Q: What does SCAN give for BaB2PbO6 in R-3 (+3% biaxial strain in the (10-10) plane)?
A: The computed Eg is 2.13 eV.

Task: estimate the HSE06 result for MgSe4Zn3 in P-43m, cubic.
Answer: computed Eg 2.60 eV

Q: What does r2SCAN+SOC give for BeCd2Hg2Se5 in I-4m2, tetragonal?
A: The computed Eg is 0.33 eV.

Q: What does HSE06 give for AuBr2Cl2K2 in Cmmm, orthorhombic (remark: doubtful: a missing or small moment may come from starting with too little spin, or none)?
A: The computed Eg is 0.00 eV.

Q: What does HSE06 give for B4NP3 in Imm2, orthorhombic ((010) plane strained biaxially by +1%)?
A: The computed Eg is 0.88 eV.

Task: estimate the LDA result for ZrTiZn4 in F-43m.
Answer: computed Eg 0.00 eV

Q: What does HSE06 give for LaYSeTe in R3m?
A: The computed Eg is 0.00 eV.

Task: estimate the GW (G₀W₀@r2SCAN) result for tetragonal scheelite BiVO4 in I41/a (+2% uniaxial strain along [001]).
Answer: computed Eg 3.52 eV

Task: estimate the LDA result for PtS8SnZr2 in P3m1, trigonal.
Answer: computed Eg 0.52 eV

Task: estimate the r2SCAN result for As3Ga3InN in Pm, monoclinic.
Answer: computed Eg 0.00 eV

Q: What does SCAN0 give for Al5As3GaP3 in Pmm2, orthorhombic (in the GaAl5P3Sb3 lattice)?
A: The computed Eg is 2.83 eV.

Task: estimate the rVV10 result for OPt3S5 in R3, rhombohedral.
Answer: computed Eg 0.72 eV

Q: What does r2SCAN+rVV10 give for F6NiSc in R-3, rhombohedral (at 1.5 GPa)?
A: The computed Eg is 0.90 eV.

Q: What does rev-vdW-DF2 give for TiSi in P4/mmm?
A: The computed Eg is 0.00 eV.
Measurements on TiSi (Pnma) find a band gap of 0 eV (metallic, no gap).

Task: estimate the PBEsol result for Ni3Pt in R-3m, rhombohedral (+4.5% [1-100]/[0001] shear strain).
Answer: computed Eg 0.00 eV

Task: estimate the PBEsol+SOC result for CoFe4Ni in P2/m, monoclinic.
Answer: computed Eg 0.00 eV